First-principles data

Calculations on a Ti-for-Nb substitution (Ti_Nb) in ordered Ta2.5Nb0.5Rh [#115] (1 in 4) with HISS yield a DOS near EF (about ±0.4 eV) of 0.375 states/eV per atom.
Calculations on a Na-for-Ti substitution (Na_Ti) in CsCl-type TiRu (12.5% Na) with rMS-RPBEl yield a DOS near EF (about ±0.4 eV) of 0.468 states/eV per atom.
With LDA, we obtain for inverse Heusler Mn2CoSi a DOS near EF (about ±0.4 eV) of 0.802 states/eV per atom, a DOS spin polarization near EF of 51.04 %, a largest atomic spin magnetic moment of 2.227 μB, a magnetocrystalline anisotropy energy (positive for an easy axis) of 0.000 meV/atom, a magnetocrystalline anisotropy energy per unit volume (positive values favor an easy axis) of 0.000 MJ/m³ and an atomic orbital magnetic moment (most magnetic element) of 0.016 μB.
Calculations on a Mo-for-Ti substitution (Mo_Ti) in Heusler TiPd2Al (1 in 8) with HSE06 yield a DOS near EF (about ±0.4 eV) of 0.543 states/eV per atom.
Calculations on SrIr2SnSb [#129] with optB86b-vdW yield a DOS near EF (about ±0.4 eV) of 0.598 states/eV per atom.
Calculations on a P-for-Te substitution (P_Te) (site 1 of 2) in Hf5S2Se6Te2 [#156] (1 in 6) with LDA yield a DOS near EF (about ±0.4 eV) of 0.185 states/eV per atom.
Calculations on a Tl-for-Al substitution (Tl_Al) in G-phase MnAl12 (8.33% Tl) with BLYP yield a DOS near EF (about ±0.4 eV) of 0.384 states/eV per atom.
With r2SCAN+SOC, we obtain for Y5HfP6 [#12] a DOS near EF (about ±0.4 eV) of 0.160 states/eV per atom.
Calculations on Cu6Zn5Ge [#10] with HSE06 yield a DOS near EF (about ±0.4 eV) of 0.200 states/eV per atom.
Calculations on Ti5Re3 [#25] with HSE06 yield a DOS near EF (about ±0.4 eV) of 0.759 states/eV per atom.
Calculations on Si substituting for Ge in BaPd3Ge [Imma] (1 in 6) with r2SCAN+rVV10 yield a DOS near EF (about ±0.4 eV) of 0.394 states/eV per atom.
With LDA, we obtain for a Fe-for-Ge substitution (Fe_Ge) in β-MoGe2 [#139] (1 in 18) a DOS near EF (about ±0.4 eV) of 0.416 states/eV per atom, a DOS spin polarization near EF of -13.16 %, a total spin moment per cell of 3.977 μB and a largest atomic spin magnetic moment of 2.818 μB.
Calculations on a neutral Y vacancy in Mg3Y3PtCuAl [P3] (27-atom cell) with HSEsol yield a DOS near EF (about ±0.4 eV) of 0.597 states/eV per atom.
Calculations on FePdSb4 [#14] with HSE06 yield a DOS near EF (about ±0.4 eV) of 0.320 states/eV per atom.
Calculations on Sc8P3Te3S [#166] with MS2 yield a DOS near EF (about ±0.4 eV) of 0.480 states/eV per atom.
Calculations on a Lu-for-Gd substitution (Lu_Gd) in GdCd2 [#191] (16.7% Lu) with PBEsol yield a DOS near EF (about ±0.4 eV) of 1.192 states/eV per atom, a DOS spin polarization near EF of -39.19 %, a total spin moment per cell of 37.06 μB and a largest atomic spin magnetic moment of 7.217 μB.
With PBEsol, we obtain for Zr5V2C2N5 [#1] a DOS near EF (about ±0.4 eV) of 0.389 states/eV per atom.
Calculations on an In-for-Pd substitution (In_Pd) in SrPdZnGe2 [#119] (1 in 5) with WC yield a DOS near EF (about ±0.4 eV) of 0.292 states/eV per atom.
With TM, we obtain for HfPt2NiSi4 [#6] a DOS near EF (about ±0.4 eV) of 0.358 states/eV per atom.
With rev-vdW-DF2, we obtain for Ba2Pt3AuGa4 [#115] a DOS near EF (about ±0.4 eV) of 0.545 states/eV per atom.
Calculations on a neutral missing Rh atom (v_Rh) in Ir2RhAl3 [#123] (24-atom cell) with r2SCAN yield a DOS near EF (about ±0.4 eV) of 0.226 states/eV per atom.
Calculations on a neutral Cu interstitial in Sc3Cu2Ga9 [Immm] (42-atom cell) with r2SCAN yield a DOS near EF (about ±0.4 eV) of 0.309 states/eV per atom.
Calculations on Mn2FePd3Ni6 [#38] with r2SCAN yield a DOS near EF (about ±0.4 eV) of 0.536 states/eV per atom, a DOS spin polarization near EF of -45.15 % and a largest atomic spin magnetic moment of 3.904 μB.
Calculations on ScZr4Zn5 [#123] with vdW-DF-cx yield a DOS near EF (about ±0.4 eV) of 0.685 states/eV per atom.
Calculations on CaPd4Ga6 [#187] with LDA+SOC yield a DOS near EF (about ±0.4 eV) of 0.365 states/eV per atom.
With r2SCAN, we obtain for a Zn-for-Ga substitution (Zn_Ga) (site 1 of 3) in La2InGa4Al3 [#115] (1 in 12) a DOS near EF (about ±0.4 eV) of 0.389 states/eV per atom.
Calculations on a neutral Pt vacancy (site 2 of 2) in Y4RuPt3 [P4/mmm] (32-atom cell) with PBEsol yield a DOS near EF (about ±0.4 eV) of 0.498 states/eV per atom.
Calculations on TaNbPt2Si2 [#31] with WC yield a DOS near EF (about ±0.4 eV) of 0.546 states/eV per atom.
With HSE06, we obtain for a S-for-Se substitution (S_Se) (next to 4 Mo) in NaMo6Se8 [#148] (1 in 16) a DOS near EF (about ±0.4 eV) of 0.346 states/eV per atom.
With PBEsol, we obtain for In substituting for Ni in NiSi2 [Fm-3m] (1 in 16) (remark: doubtful) a DOS near EF (about ±0.4 eV) of 0.357 states/eV per atom.
With r2SCAN+SOC, we obtain for Hf3Ta2NbN6 [#156] a DOS near EF (about ±0.4 eV) of 0.277 states/eV per atom.
With r2SCAN, we obtain for ordered Sn0.5Ge0.4Si0.1 [#8] a DOS near EF (about ±0.4 eV) of 0.037 states/eV per atom.